Mn on Ga's site next to interstitial Be in wurtzite GaN (P63mc) (charge +2, Cs symmetry) was studied in HSE06 at r2SCAN's lattice, where its mean distance from Be to 3 N neighbours (for the defect's Be) equals 1.666 Å.

Within LC-ωPBE-D3(BJ)/SMD//B3LYP-D4, the reaction of the H2F3⁻ anion with Si(OSiH3)(OH)2–OH (model compound for SiO2) that cleaves the Si–O linkage in water (extra explicit waters: 3, etchant: 1 M, mechanism: associative) (remark: this method missed its lab check; the change with temperature is unreliable) is found to have a log10 of the Eyring rate per bond in s⁻¹ (80 °C, 1 mol/L of etchant) of 3.1.

Within r2SCAN+rVV10, a C atom (in C8H17N2Ni; bonded to 2 N and C) of the adsorbed product of the step O-H* + Ni(iPr-amd)2 → O-Ni(iPr-amd)* + HiPr-amd (iPr-amd = N,N'-diisopropylacetamidinato) on α-cristobalite SiO2(101) with 4.9 Q³ silanols/nm² (adsorbed at a surface density of 0.61 × 10¹⁴ per cm²) (remark: the product may have lower forms) is found to have a shortest bond length C-N of 1.31 Å, a longest bond length C-N of 1.35 Å, a bond length C-C of 1.50 Å and a height above the adsorbate-free surface's top heavy atom of 2.6 Å.

The Ti_{Zr}–La_{Zr} complex in baddeleyite (ZrO2) (charge -2, spin 1/2, about C1 symmetry, nucleus: O with 1 Ti at 1.92 Å, 1 Zr at 2.05 Å and 1 La at 2.27 Å, 1.92 Å from the atom with the most spin) was studied in DD-PBE0 on HSE06 geometries, where its isotropic ¹⁷O hyperfine coupling a equals 4.24 MHz, its axial ¹⁷O hyperfine coupling b (A∥ = a + 2b) equals -2.52 MHz, its quadrupole coupling eQVzz/h of ¹⁷O equals 2.13 MHz and its net spin on the atom (in its Voronoi cell) equals 0.011 electrons.

Within optB86b-vdW, AbC CaB-stacked PtSSe on HfS2, with PtSSe ordered S-Pt-Se from the bottom (stacking written from the bottom layer up, anion sites capitalized, lattice mismatch fully accommodated by strain) (remark: not checked against measurements; sensitive to the choice of valence shells) is found to have an energy relative to AbC AbC stacking of 94.89 meV per unit cell and an interlayer spacing between the facing atomic planes of 3.535 Å.

The C_{i}–Al_{C} complex in cubic C (No. 227) (charge -2, spin 1/2, about Cs symmetry, nucleus: C with 3 C at 1.32 to 1.40 Å, part of the defect and with the most spin) was studied in HSE06, where its isotropic ¹³C hyperfine coupling a equals 79.1 MHz, its axial ¹³C hyperfine coupling b (A∥ = a + 2b) equals 77.5 MHz, its net spin on the atom (in its Voronoi cell) equals 0.655 electrons, its net s spin on the atom (in its PAW sphere) equals 0.025 electrons and its net p spin on the atom (in its PAW sphere) equals 0.418 electrons.

Within DD-PBE0 on HSE06 geometries, the Sn_{Ga}–Be_{Ga} complex in β-Ga2O3 (No. 12) (charge +1, spin 1/2, on the Ga site with 4 O at a mean 1.84 Å and the Ga site with 6 O at a mean 2.00 Å, about Cs symmetry, nucleus: O with 1 Be at 1.59 Å and 2 Ga at 1.83 to 1.94 Å, 2.68 Å from the atom with the most spin, mean of 2 alike) is found to have an isotropic ¹⁷O hyperfine coupling a of -3.16 MHz, an axial ¹⁷O hyperfine coupling b (A∥ = a + 2b) of -4.06 MHz, a quadrupole coupling eQVzz/h of ¹⁷O of 5.54 MHz and a net spin on the atom (in its Voronoi cell) of 0.021 electrons.

Within r2SCAN+rVV10, beryllium-doped ZnO, hexagonal BN-like polymorph with planarity enforced, 25% cation-site doping (film constrained in plane to the (0001) net of the wurtzite phase, equibiaxial strain 0%, alloy modeled by one Zn36Be12O48 SQS) is found to have an effective coordination number of Zn of 3.4, a mean bond length of Zn of 1.901 Å, an effective coordination number of Be of 3.0, a mean bond length of Be of 1.558 Å, an effective coordination number of O of 2.6 and a mean bond length of O of 1.735 Å.

A Zn atom (bonded to 4 O; 2.29 Å from the defect) at an O vacancy holding two H (charge 0; as two H on metals; the missing O was bonded to 4 Zn; nearest metals Zn at 1.9 Å, Zn at 1.9 Å, Zn at 2.3 Å, Zn at 2.4 Å and Zn at 3.1 Å) in amorphous In-Zn-O with In:Zn = 1:5 was studied in r2SCAN (remark: such values missed their lab check; a learned potential made the glass; the sign means little, as η is near 1), where its quadrupole coupling C_Q of ⁶⁷Zn equals -25.6 MHz and its field-gradient asymmetry η equals 0.93.

An O atom (of a hydroxyl; neighbours Ga at 1.95 Å (which has 5 O), Ga at 2.18 Å (5 O); H at 0.965 Å; 0.97 Å from the defect) at interstitial H (charge -1; as a hydroxyl; nearest metals Ga at 2.6 Å, Ga at 2.7 Å, Ga at 2.8 Å, Ga at 2.9 Å and Ga at 3.0 Å) in amorphous In-Ga-O with In:Ga = 1:5 was studied in LAK ΔSCF on r2SCAN geometries (remark: a learned potential made the glass; metals trap two of the electrons, and in HSE06 such forms are almost never as stable as charge +1; includes a lasting rearrangement of the glass; without the cell's charged background, about 0.2 eV higher per unit of positive charge), where its core-level O 1s binding-energy shift (relative to its element's mean in the defect-free film) equals 0.44 eV.

an extra Sn atom in amorphous Cu50Zr50 (relaxed from the largest voids, mean over sites) was studied in RPBE on r2SCAN geometries (remark: not checked against measurements; a learned potential made the glass; other atoms move most in some hops), where its solution energy at the easiest hop's saddle (against bulk Sn) equals 0.65 eV.

F_O in amorphous In-Ga-Zn-O (In:Ga:Zn = 1:4:1) (in place of an O atom that had three Ga nearest neighbors at 1.81, 1.93 and 1.94 Å) was studied in r2SCAN (remark: a learned potential made the glass; not checked against measurements; one site in one model), where its Fermi level, counted upwards from the conduction band minimum, at which the ion takes two electrons and parts into a neutral O vacancy and a distant ion (charge +1) equals 0.41 eV.

A Ga atom (bonded to 4 O at 1.78 to 1.94 Å) in amorphous In-Ga-Zn-O (In:Ga:Zn = 3:1:1) (melt-quench model no. 5, without defects) was studied in LAK on r2SCAN geometries (remark: such values missed their lab check; a learned potential made the glass), where its quadrupole coupling C_Q of ⁷¹Ga equals 21.7 MHz.

Within rev-vdW-DF2, SiH3SiH2* on CsCl-structured RuSi(110), Ru/Si-terminated, precovered with 12.3 O nm⁻² (0.97 nm² surface supercell) (remark: this method missed its lab check on clean surfaces; the surface itself rearranges; the layer rearranges into a lower form than its reference; a bond is so stretched that an adsorbate may be little more than its pieces; an adsorbed state may be short-lived; the search may have missed a lower arrangement of the layer; may include a further rebuilding of the surface; the clean surface was searched harder than the layer) is found to have a change in adsorption energy from the clean surface (positive if weaker) of 2.14 eV.

Within r2SCAN + Kubo-Greenwood on PBEsol geometries, randomly placed I atoms on Rh sites in Rh (Fm-3m) (5.8 per 100 lattice sites, atoms at rest, averaged over directions) is found to have a residual resistivity of 25.1 μΩ cm and a residual resistivity per defect concentration of 4.4 μΩ cm per % of sites.

the Si(OH)-NH + H3PO4 reaction (aq, Si–N cleavage, corner site of the Si4(NH)6 cage model of silicon nitride, other corners bearing H) (extra explicit waters: 3, etchant: 1 M, mechanism: associative) was studied in LC-ωPBE-D3(BJ)/SMD//B3LYP-D4 (remark: this method missed its lab check; ωB97M-V's Si-N barriers are far below those from measured etch rates), where its Gibbs energy barrier at 25 °C (largest rise from the reactants or any minimum reached first) equals 15.1 kJ/mol and its log10 of the Eyring rate per bond in s⁻¹ (25 °C, 1 mol/L of etchant) equals 10.1.